Simulation summary

| compound | space group | theory | remark | result |
|---|---|---|---|---|
| Cs2SrZn2Se2S2 | C2/m | evGW0@PBEsol | - | computed bandgap 3.57 eV |
| Hf2SiN | P63/mmc, no. 194 | hybrid DFT (HSE06) | - | near-Fermi-level density of states (DOS, window half-width ≈ 0.2 eV) 0.285 states/eV per atom |
| Hf3Sc3Ru4Ga2 | I4/mmm, no. 139 | OFR2 | - | near-Fermi-level density of states (DOS, window half-width ≈ 0.4 eV) 0.306 states/eV per atom; Sc3Ru2Ga–Hf3Ru2Ga mixing energy (P4/mmm endmembers as reference) -57.87 meV atom⁻¹ |
| ordered InP0.6Sb0.4 | I-4m2, no. 119 | BEEF-vdW | without LO-TO splitting | top zone-centre optical mode 286 cm⁻¹ |
| AsSe2S3F | P1, no. 1 | rVV10 | - | incompressibility 17 GPa |
| Sc3Tl2InSe6 | C2/m, no. 12 | DFT-PBEsol | doubtful: the gap is so narrow that the bands may be inverted | hole effective mass mh* harmonically averaged over directions 0.208 m_e |
| Sr2RuCdO6 | C2/m, no. 12 | DFT-PBEsol | - | V/N 13.2 Å3/atom |
| Cu2HgSnTe2Se2 | Fmm2, no. 42 | MACE-MPA-0 (machine-learned potential) | - | incompressibility 44 GPa |